Relaxed structures from a DFT study of these cases:
- N on Si's site with added H near the interface of pseudomorphic Si0.5Ge0.5 on Si(001)
- N on Si's site near the interface of pseudomorphic Si0.5Ge0.5 on Si(001)

They can include metastable forms and reference structures, such as a clean host or a free molecule. Learned potentials proposed many of the starting structures, and made any amorphous part.

A periodic cell (Ge60NSi179, charge -1), relaxed in r2SCAN:
240
Lattice="12.174 0 0 0 12.174 0 0 0 33.1968" pbc="T T T"
Ge 7.897 0.595 0.695
Si 11.578 1.816 0.678
Si 3.033 3.021 0.732
Si 6.662 4.265 0.673
Ge 10.335 5.468 0.671
Ge 1.823 6.668 0.717
Si 5.455 7.962 0.69
Ge 9.106 9.159 0.705
Ge 0.615 10.306 0.701
Si 4.256 11.571 0.727
Ge 0.02 0.02 2.115
Si 3.649 1.209 2.115
Ge 7.246 2.455 2.113
Ge 10.994 3.628 2.105
Si 2.411 4.817 2.116
Ge 6.072 6.11 2.058
Ge 9.783 7.317 2.135
Si 1.225 8.497 2.128
Si 4.89 9.763 2.099
Si 8.478 10.962 2.131
Si 1.861 0.617 3.519
Si 5.444 1.794 3.523
Ge 9.126 3.044 3.527
Si 0.625 4.26 3.527
Ge 4.23 5.477 3.506
Ge 7.899 6.731 3.534
Si 11.635 7.883 3.526
Ge 3.056 9.151 3.514
Si 6.681 10.364 3.516
Ge 10.316 11.558 3.515
Si 6.088 0.003 4.908
Si 0.03 6.069 4.897
Si 3.654 7.31 4.908
Si 7.293 8.567 4.904
Ge 11 9.707 4.916
Si 2.474 11.01 4.911
Ge 9.731 1.217 5
Ge 1.23 2.432 4.951
Ge 4.87 3.623 4.952
Ge 8.505 4.876 4.973
Si 7.859 0.622 6.34
Ge 1.853 6.667 6.321
Ge 5.483 7.908 6.298
Ge 9.13 9.096 6.334
Ge 0.656 10.429 6.343
Si 4.276 11.603 6.286
Si 11.584 1.823 6.386
Si 3.046 3.062 6.373
Si 6.698 4.222 6.364
Ge 10.403 5.483 6.36
Si 7.282 2.421 7.734
Si 11.007 3.634 7.742
Ge 1.222 8.536 7.745
Ge 4.871 9.786 7.708
Ge 8.568 10.996 7.737
Si 0.027 0.051 7.799
Ge 3.676 1.225 7.755
Si 2.479 4.859 7.758
Ge 6.101 6.057 7.76
Si 9.737 7.287 7.77
Ge 9.151 3.021 9.102
Si 7.939 6.7 9.135
Si 1.844 0.636 9.178
Si 5.502 1.874 9.162
Ge 0.649 4.25 9.174
Si 4.267 5.45 9.16
Ge 11.549 7.917 9.19
Ge 3.057 9.163 9.187
Ge 6.719 10.376 9.162
Si 10.403 11.558 9.156
Ge 8.537 4.882 10.536
Si 2.434 11.011 10.548
Ge 6.134 0.072 10.59
Ge 9.775 1.189 10.578
Si 1.301 2.437 10.596
Si 4.858 3.653 10.556
Si 0.065 6.097 10.573
Ge 3.694 7.275 10.586
Ge 7.34 8.507 10.577
Si 10.945 9.765 10.572
Si 7.963 0.628 12.024
Ge 11.651 1.811 11.998
Si 3.086 3.071 11.998
Ge 6.689 4.234 11.979
Ge 10.4 5.516 11.951
Si 1.862 6.651 11.975
Si 5.519 7.899 11.982
Si 9.151 9.195 11.973
Ge 0.625 10.375 11.95
Ge 4.245 11.613 11.97
Ge 1.269 8.494 13.35
Si 3.686 1.267 13.381
Si 7.362 2.433 13.394
Ge 10.997 3.68 13.405
Si 2.481 4.888 13.404
Ge 6.089 6.1 13.434
Ge 9.721 7.355 13.384
Ge 4.928 9.741 13.362
Si 8.59 10.991 13.375
Si 0.051 12.155 13.42
Ge 1.901 0.598 14.807
Ge 5.518 1.831 14.806
Si 9.142 3.09 14.767
Si 0.669 4.291 14.771
Si 7.93 6.692 14.82
Ge 11.589 7.961 14.798
Ge 3.109 9.09 14.819
Ge 6.769 10.391 14.802
Si 10.402 11.574 14.759
Si 4.261 5.509 14.854
Ge 9.766 1.248 16.137
Si 6.145 0.016 16.243
Ge 1.251 2.479 16.198
Si 4.894 3.684 16.187
Si 8.54 4.874 16.172
Ge 0.037 6.086 16.203
Ge 7.367 8.521 16.242
Si 10.996 9.798 16.176
Si 3.727 7.327 16.288
Ge 2.557 10.93 16.294
Si 6.718 4.26 17.548
Si 7.991 0.577 17.565
Si 11.579 1.848 17.568
Si 3.105 3.06 17.576
Si 10.332 5.49 17.571
Si 1.875 6.712 17.598
Si 9.214 9.229 17.576
Si 0.623 10.366 17.575
Si 5.536 8.001 17.712
Si 4.43 11.525 17.717
Si 0.022 0.024 18.921
Si 3.688 1.22 18.927
Si 7.319 2.404 18.89
Si 10.94 3.664 18.924
Si 2.454 4.865 18.939
Si 6.098 6.073 18.924
Si 9.731 7.354 18.899
Si 1.218 8.533 18.932
Si 8.471 10.951 18.95
Si 5.048 9.789 19.281
Si 10.325 11.596 20.194
Si 1.851 0.602 20.273
Si 5.546 1.655 20.273
Si 9.094 3.093 20.275
Si 0.602 4.261 20.276
Si 4.287 5.417 20.298
Si 7.85 6.868 20.264
Si 11.549 7.928 20.282
Si 3.04 9.111 20.311
N 6.098 10.139 20.732
Si 7.03 8.783 21.513
Si 6.038 11.792 21.507
Si 9.702 1.215 21.598
Si 1.201 2.42 21.627
Si 4.895 3.535 21.624
Si 8.465 4.967 21.607
Si 12.143 6.088 21.631
Si 10.895 9.782 21.597
Si 3.618 7.252 21.654
Si 2.387 10.933 21.654
Si 7.843 0.483 22.868
Si 8.99 9.194 22.868
Si 11.524 1.819 22.971
Si 3.031 3.019 22.982
Si 6.679 4.246 22.975
Si 10.303 5.489 22.974
Si 1.785 6.674 23.001
Si 5.429 7.903 22.997
Si 0.54 10.345 22.985
Si 4.225 11.526 22.991
Si 12.133 0.001 24.346
Si 3.629 1.195 24.34
Si 7.263 2.355 24.257
Si 10.917 3.649 24.327
Si 2.408 4.846 24.345
Si 6.054 6.067 24.338
Si 9.643 7.346 24.262
Si 1.17 8.519 24.341
Si 8.493 10.95 24.343
Si 4.809 9.712 24.368
Si 1.795 0.599 25.699
Si 5.459 1.81 25.683
Si 9.084 2.993 25.655
Si 0.57 4.249 25.696
Si 4.228 5.467 25.703
Si 7.88 6.686 25.685
Si 11.486 7.923 25.66
Si 2.988 9.117 25.722
Si 6.658 10.332 25.697
Si 10.313 11.559 25.708
Si 8.489 4.837 27.026
Si 12.121 6.092 27.034
Si 9.709 1.209 27.065
Si 1.189 2.429 27.061
Si 4.852 3.637 27.053
Si 3.612 7.29 27.067
Si 7.273 8.508 27.059
Si 10.921 9.732 27.064
Si 2.399 10.954 27.07
Si 6.061 12.163 27.057
Si 7.882 0.599 28.425
Si 11.542 1.818 28.425
Si 3.023 3.037 28.417
Si 6.675 4.248 28.416
Si 10.312 5.455 28.404
Si 1.779 6.691 28.415
Si 5.446 7.898 28.419
Si 9.096 9.121 28.426
Si 0.578 10.343 28.426
Si 4.234 11.561 28.421
Si 3.63 1.213 29.786
Si 7.28 2.424 29.791
Si 10.94 3.645 29.785
Si 2.412 4.868 29.777
Si 6.061 6.074 29.781
Si 9.707 7.285 29.775
Si 1.194 8.522 29.786
Si 4.848 9.729 29.775
Si 8.498 10.953 29.791
Si 12.16 12.171 29.791
Si 9.114 3.032 31.147
Si 0.601 4.247 31.146
Si 7.881 6.688 31.148
Si 11.538 7.905 31.133
Si 3.03 9.127 31.148
Si 6.665 10.343 31.145
Si 10.334 11.566 31.145
Si 1.818 0.6 31.161
Si 5.448 1.825 31.157
Si 4.238 5.475 31.153
Si 9.753 1.218 32.515
Si 1.223 2.43 32.528
Si 4.832 3.647 32.53
Si 8.475 4.851 32.5
Si 12.169 6.085 32.482
Si 3.658 7.314 32.515
Si 7.268 8.518 32.507
Si 10.941 9.737 32.491
Si 2.459 10.953 32.523
Si 6.045 12.163 32.51

A periodic cell (Ge60NSi179, charge -1), relaxed in r2SCAN:
240
Lattice="12.174 0 0 0 12.174 0 0 0 33.1968" pbc="T T T"
Ge 7.912 0.585 0.695
Si 11.592 1.809 0.679
Si 3.047 3.013 0.735
Si 6.681 4.254 0.675
Ge 10.349 5.462 0.668
Ge 1.835 6.661 0.717
Si 5.467 7.954 0.691
Ge 9.118 9.152 0.703
Ge 0.626 10.298 0.702
Si 4.268 11.562 0.731
Ge 0.026 0.012 2.116
Si 3.654 1.2 2.119
Ge 7.254 2.444 2.116
Ge 10.997 3.622 2.105
Si 2.415 4.81 2.117
Ge 6.077 6.1 2.058
Ge 9.787 7.309 2.133
Si 1.228 8.488 2.129
Si 4.894 9.754 2.102
Si 8.482 10.953 2.131
Si 1.861 0.613 3.522
Si 5.444 1.792 3.526
Ge 9.126 3.044 3.531
Si 0.625 4.258 3.527
Ge 4.229 5.475 3.506
Ge 7.898 6.73 3.533
Si 11.633 7.88 3.526
Ge 3.054 9.148 3.516
Si 6.681 10.363 3.518
Ge 10.317 11.558 3.515
Si 6.078 0 4.911
Si 0.02 6.068 4.897
Si 3.644 7.307 4.91
Si 7.284 8.565 4.906
Ge 10.992 9.705 4.915
Si 2.464 11.006 4.914
Ge 9.722 1.215 5
Ge 1.221 2.43 4.952
Ge 4.859 3.621 4.953
Ge 8.492 4.877 4.974
Si 7.846 0.627 6.34
Ge 1.838 6.67 6.323
Ge 5.468 7.914 6.3
Ge 9.118 9.102 6.332
Ge 0.641 10.43 6.346
Si 4.261 11.606 6.29
Si 11.571 1.827 6.386
Si 3.031 3.065 6.376
Si 6.678 4.231 6.367
Ge 10.387 5.489 6.358
Si 7.257 2.428 7.731
Si 10.984 3.64 7.739
Ge 1.198 8.535 7.75
Ge 4.846 9.789 7.714
Ge 8.546 11 7.736
Si 0.006 0.054 7.799
Ge 3.651 1.226 7.759
Si 2.455 4.862 7.761
Ge 6.072 6.066 7.768
Si 9.715 7.294 7.769
Ge 9.121 3.036 9.095
Si 7.913 6.716 9.133
Si 1.814 0.643 9.183
Si 5.476 1.884 9.161
Ge 0.618 4.259 9.174
Si 4.231 5.468 9.17
Ge 11.52 7.922 9.196
Ge 3.026 9.172 9.195
Ge 6.693 10.388 9.162
Si 10.377 11.568 9.155
Ge 8.508 4.898 10.53
Ge 6.101 0.083 10.59
Ge 9.733 1.204 10.566
Si 1.258 2.445 10.597
Si 4.824 3.665 10.551
Si 0.028 6.098 10.582
Ge 3.641 7.288 10.608
Ge 7.304 8.519 10.578
Si 10.912 9.775 10.571
Si 2.394 11.018 10.556
Si 7.929 0.644 12.022
Ge 11.594 1.827 11.994
Si 3.042 3.097 11.986
Ge 6.657 4.256 11.964
Ge 10.361 5.519 11.962
Si 1.797 6.674 12.006
Si 5.479 7.915 11.984
Si 9.115 9.211 11.972
Ge 0.579 10.387 11.964
Ge 4.206 11.632 11.967
Si 3.631 1.295 13.361
Si 7.327 2.46 13.379
Ge 10.95 3.683 13.425
Si 2.437 4.902 13.412
Ge 6.05 6.111 13.427
Ge 9.686 7.373 13.38
Ge 1.185 8.517 13.399
Ge 4.874 9.757 13.36
Si 8.548 11.005 13.376
Si 12.145 12.172 13.415
Ge 1.819 0.647 14.76
Ge 5.466 1.887 14.764
Si 9.088 3.092 14.791
Si 0.622 4.312 14.782
Si 7.902 6.697 14.798
Ge 3.055 9.11 14.825
Ge 6.719 10.416 14.789
Si 10.339 11.575 14.792
Si 4.223 5.534 14.852
Ge 11.489 7.999 14.871
Si 6.053 0.066 16.18
Ge 9.698 1.24 16.174
Ge 1.194 2.493 16.203
Si 4.859 3.716 16.188
Si 8.517 4.902 16.173
Ge 0.01 6.109 16.221
Ge 7.313 8.522 16.203
Ge 2.42 10.98 16.223
Si 3.704 7.351 16.293
Si 10.858 9.831 16.294
Si 6.687 4.335 17.54
Si 7.845 0.638 17.566
Si 11.527 1.842 17.587
Si 3.054 3.099 17.565
Si 10.316 5.496 17.58
Si 1.861 6.742 17.602
Si 0.563 10.372 17.596
Si 4.277 11.62 17.575
Si 5.525 8.04 17.698
Si 9.026 9.211 17.706
Si 3.605 1.257 18.907
Si 7.267 2.49 18.889
Si 10.928 3.667 18.938
Si 2.45 4.902 18.943
Si 1.308 8.581 18.949
Si 12.049 12.161 18.947
Si 6.133 6.139 18.953
Si 9.745 7.33 18.954
Si 5.134 10.009 19.055
Si 8.135 11.008 19.057
N 6.491 10.939 19.845
Si 5.455 1.837 20.249
Si 1.767 0.596 20.266
Si 9.108 3.017 20.282
Si 0.607 4.265 20.278
Si 4.291 5.499 20.287
Si 11.618 7.929 20.285
Si 3.207 9.204 20.288
Si 10.165 11.505 20.291
Si 7.945 6.704 20.355
Si 6.138 12.004 21.284
Si 9.73 1.192 21.637
Si 1.212 2.428 21.63
Si 4.879 3.651 21.634
Si 8.534 4.84 21.64
Si 0.015 6.087 21.644
Si 7.305 8.553 21.61
Si 10.916 9.716 21.647
Si 2.424 10.955 21.634
Si 3.704 7.327 21.651
Si 7.864 0.472 22.861
Si 4.361 11.491 22.851
Si 11.566 1.801 22.987
Si 3.057 3.019 22.978
Si 6.709 4.223 22.996
Si 10.361 5.452 22.998
Si 1.859 6.687 22.982
Si 5.564 7.857 22.99
Si 9.109 9.035 22.994
Si 0.594 10.324 22.978
Si 3.724 1.152 24.262
Si 7.289 2.328 24.271
Si 10.965 3.622 24.349
Si 2.45 4.845 24.344
Si 1.222 8.5 24.346
Si 4.897 9.693 24.302
Si 8.531 10.898 24.309
Si 0.009 12.147 24.343
Si 6.093 6.038 24.369
Si 9.762 7.265 24.374
Si 1.878 0.568 25.652
Si 5.49 1.781 25.684
Si 9.117 2.972 25.661
Si 0.623 4.234 25.704
Si 4.27 5.433 25.721
Si 7.925 6.65 25.715
Si 11.587 7.874 25.724
Si 3.067 9.11 25.679
Si 6.705 10.314 25.684
Si 10.344 11.532 25.688
Si 1.255 2.395 27.035
Si 8.523 4.805 27.048
Si 2.454 10.929 27.046
Si 9.748 1.179 27.057
Si 4.879 3.601 27.064
Si 0.021 6.053 27.081
Si 3.659 7.279 27.053
Si 7.311 8.49 27.058
Si 10.962 9.713 27.062
Si 6.098 12.135 27.053
Si 7.917 0.579 28.421
Si 11.591 1.794 28.402
Si 3.057 3.008 28.428
Si 6.703 4.218 28.427
Si 10.351 5.432 28.415
Si 1.845 6.674 28.434
Si 5.483 7.882 28.417
Si 9.132 9.106 28.424
Si 0.623 10.331 28.41
Si 4.27 11.539 28.419
Si 3.658 1.186 29.792
Si 7.308 2.397 29.796
Si 10.978 3.616 29.78
Si 2.457 4.845 29.789
Si 6.088 6.054 29.78
Si 9.735 7.268 29.776
Si 1.226 8.51 29.782
Si 4.875 9.709 29.776
Si 8.526 10.934 29.79
Si 0.022 12.153 29.782
Si 9.144 3.012 31.144
Si 0.63 4.234 31.145
Si 7.905 6.673 31.147
Si 11.564 7.896 31.13
Si 3.053 9.116 31.15
Si 6.689 10.329 31.145
Si 10.363 11.554 31.138
Si 1.841 0.584 31.165
Si 5.473 1.805 31.162
Si 4.272 5.457 31.165
Si 9.774 1.202 32.515
Si 1.243 2.418 32.529
Si 4.856 3.629 32.537
Si 8.496 4.834 32.496
Si 0.013 6.073 32.478
Si 3.674 7.3 32.516
Si 7.283 8.503 32.507
Si 10.959 9.726 32.489
Si 2.475 10.939 32.528
Si 6.062 12.145 32.514

A periodic cell (Ge60NSi179, charge -1), relaxed in r2SCAN:
240
Lattice="12.174 0 0 0 12.174 0 0 0 33.1968" pbc="T T T"
Ge 7.908 0.598 0.692
Si 11.588 1.821 0.675
Si 3.042 3.025 0.731
Si 6.672 4.268 0.673
Ge 10.344 5.472 0.667
Ge 1.832 6.672 0.716
Si 5.463 7.965 0.689
Ge 9.116 9.164 0.703
Ge 0.626 10.313 0.7
Si 4.265 11.574 0.727
Ge 0.022 0.023 2.115
Si 3.65 1.21 2.116
Ge 7.248 2.455 2.112
Ge 10.994 3.63 2.104
Si 2.412 4.819 2.116
Ge 6.073 6.111 2.058
Ge 9.784 7.318 2.132
Si 1.226 8.499 2.128
Si 4.891 9.764 2.1
Si 8.479 10.963 2.13
Si 1.86 0.616 3.521
Si 5.442 1.794 3.524
Ge 9.124 3.045 3.528
Si 0.624 4.26 3.527
Ge 4.227 5.477 3.508
Ge 7.898 6.731 3.533
Si 11.633 7.882 3.524
Ge 3.055 9.15 3.516
Si 6.68 10.364 3.517
Ge 10.316 11.559 3.514
Si 6.077 0 4.91
Si 0.021 6.067 4.898
Si 3.644 7.307 4.911
Si 7.284 8.564 4.906
Ge 10.99 9.703 4.915
Si 2.463 11.004 4.914
Ge 9.722 1.214 5
Ge 1.221 2.429 4.952
Ge 4.86 3.62 4.954
Ge 8.494 4.875 4.974
Si 7.848 0.619 6.339
Ge 1.841 6.662 6.325
Ge 5.472 7.905 6.301
Ge 9.12 9.092 6.334
Ge 0.643 10.419 6.346
Si 4.263 11.598 6.289
Si 11.573 1.817 6.387
Si 3.034 3.057 6.377
Si 6.684 4.221 6.367
Ge 10.392 5.479 6.36
Si 7.263 2.416 7.734
Si 10.989 3.627 7.742
Ge 4.85 9.779 7.713
Ge 8.548 10.99 7.736
Si 0.007 0.04 7.798
Ge 3.655 1.216 7.759
Si 2.46 4.851 7.763
Ge 6.079 6.053 7.768
Si 9.718 7.281 7.772
Ge 1.199 8.524 7.754
Ge 9.13 3.015 9.101
Si 7.92 6.693 9.14
Si 1.818 0.623 9.18
Si 5.482 1.866 9.162
Ge 0.627 4.24 9.178
Si 4.241 5.446 9.171
Ge 11.523 7.901 9.202
Ge 3.032 9.155 9.195
Ge 6.698 10.369 9.163
Si 10.381 11.549 9.156
Ge 8.514 4.871 10.539
Ge 6.107 0.063 10.591
Ge 9.744 1.18 10.575
Si 1.266 2.419 10.596
Si 4.832 3.642 10.556
Si 0.031 6.074 10.588
Ge 3.654 7.268 10.603
Ge 7.311 8.498 10.58
Si 10.915 9.755 10.574
Si 2.401 10.999 10.557
Si 7.936 0.616 12.026
Ge 11.611 1.798 12.002
Si 3.053 3.056 11.987
Ge 6.665 4.22 11.976
Ge 10.369 5.482 11.975
Si 1.814 6.645 11.997
Si 5.488 7.888 11.986
Si 9.123 9.183 11.977
Ge 0.585 10.366 11.963
Ge 4.216 11.604 11.971
Si 3.647 1.258 13.375
Si 7.332 2.419 13.395
Ge 10.951 3.639 13.444
Si 2.441 4.861 13.396
Ge 6.057 6.081 13.427
Ge 9.693 7.341 13.384
Ge 1.205 8.491 13.381
Ge 4.887 9.729 13.364
Si 8.557 10.978 13.381
Si 12.171 12.146 13.43
Ge 1.852 0.6 14.79
Ge 5.481 1.829 14.794
Si 9.09 3.035 14.817
Si 0.637 4.273 14.781
Si 4.222 5.478 14.83
Si 7.907 6.663 14.804
Ge 11.518 7.963 14.849
Ge 3.064 9.081 14.822
Ge 6.733 10.378 14.8
Si 10.353 11.554 14.789
Si 6.077 0.007 16.224
Ge 9.69 1.177 16.222
Ge 1.212 2.46 16.21
Si 4.863 3.674 16.187
Si 8.517 4.86 16.176
Ge 0.02 6.075 16.21
Ge 7.322 8.486 16.217
Si 3.69 7.291 16.253
Si 10.903 9.802 16.255
Ge 2.481 10.933 16.27
Si 6.692 4.268 17.543
Si 11.54 1.823 17.59
Si 3.077 3.047 17.581
Si 10.323 5.466 17.567
Si 1.863 6.705 17.596
Si 0.58 10.353 17.592
Si 7.854 0.527 17.655
Si 5.49 7.966 17.653
Si 9.089 9.187 17.66
Si 4.351 11.522 17.665
Si 3.653 1.205 18.929
Si 7.279 2.431 18.908
Si 10.935 3.653 18.935
Si 2.454 4.866 18.94
Si 6.107 6.09 18.919
Si 9.758 7.316 18.917
Si 1.28 8.548 18.937
Si 12.101 12.16 18.944
Si 5.132 9.809 19.111
Si 8.257 10.867 19.117
Si 1.801 0.588 20.275
Si 5.505 1.724 20.289
Si 9.096 3.068 20.28
Si 0.607 4.26 20.278
Si 4.291 5.452 20.288
Si 7.895 6.808 20.275
Si 11.595 7.929 20.279
Si 3.158 9.16 20.27
N 6.7 10.339 20.281
Si 10.223 11.546 20.276
Si 7.226 8.775 21.442
Si 6.172 11.926 21.451
Si 9.716 1.227 21.637
Si 1.216 2.426 21.63
Si 4.895 3.593 21.627
Si 8.497 4.935 21.616
Si 0.003 6.093 21.634
Si 3.668 7.302 21.631
Si 10.944 9.756 21.63
Si 2.446 10.943 21.635
Si 7.866 0.551 22.916
Si 5.523 7.978 22.905
Si 9.06 9.162 22.907
Si 4.332 11.541 22.908
Si 11.556 1.828 22.983
Si 3.053 3.033 22.98
Si 6.698 4.266 22.98
Si 10.336 5.491 22.979
Si 1.835 6.698 22.984
Si 0.606 10.35 22.981
Si 0.002 0.003 24.343
Si 3.691 1.19 24.296
Si 7.295 2.401 24.296
Si 10.95 3.659 24.337
Si 2.442 4.867 24.336
Si 6.098 6.13 24.293
Si 9.698 7.337 24.296
Si 1.21 8.524 24.341
Si 4.865 9.738 24.323
Si 8.526 10.962 24.328
Si 1.851 0.606 25.674
Si 5.483 1.825 25.684
Si 9.12 3.022 25.679
Si 0.608 4.266 25.694
Si 4.274 5.502 25.675
Si 7.908 6.7 25.686
Si 11.536 7.924 25.678
Si 3.043 9.135 25.691
Si 6.694 10.347 25.686
Si 10.345 11.566 25.699
Si 1.229 2.435 27.043
Si 4.877 3.662 27.037
Si 8.516 4.86 27.039
Si 12.161 6.097 27.046
Si 6.089 -0.001 27.052
Si 9.741 1.216 27.061
Si 3.647 7.309 27.052
Si 7.299 8.523 27.055
Si 10.951 9.742 27.061
Si 2.438 10.961 27.052
Si 7.91 0.607 28.42
Si 11.576 1.827 28.412
Si 3.051 3.054 28.406
Si 6.696 4.257 28.415
Si 10.34 5.473 28.41
Si 1.818 6.704 28.412
Si 5.473 7.911 28.415
Si 9.122 9.132 28.423
Si 0.611 10.354 28.413
Si 4.262 11.569 28.416
Si 0.012 0.005 29.783
Si 3.652 1.225 29.776
Si 7.298 2.43 29.787
Si 10.961 3.651 29.779
Si 2.437 4.877 29.775
Si 6.08 6.082 29.778
Si 9.728 7.299 29.78
Si 1.217 8.533 29.78
Si 4.866 9.737 29.773
Si 8.518 10.961 29.789
Si 9.132 3.038 31.142
Si 0.619 4.256 31.141
Si 7.898 6.695 31.146
Si 11.559 7.918 31.133
Si 3.047 9.135 31.147
Si 6.683 10.35 31.143
Si 10.356 11.574 31.139
Si 1.838 0.61 31.157
Si 5.466 1.83 31.154
Si 4.258 5.481 31.155
Si 9.766 1.222 32.511
Si 1.235 2.437 32.523
Si 4.845 3.65 32.53
Si 8.486 4.854 32.497
Si 0.007 6.091 32.478
Si 3.668 7.319 32.514
Si 7.278 8.523 32.506
Si 10.955 9.746 32.49
Si 2.471 10.961 32.52
Si 6.055 12.167 32.509
